First-principles data

## SnAl2Si3O11 [P1, no. 1]
optB88-vdW results
remark: doubtful: it includes the strain energy of another functional's geometry
energy of mixing from Al2Si4O11 and Al2Sn4O11 in the P-1 structure: 61.14 meV/atom